crystal	symmetry	case	theory	remark	highest zone-center phonon frequency [cm-1]
Mg5TiSn2	C222	on the lattice of Mg5TiAl2	DFT (PBEsol)	without LO-TO splitting	300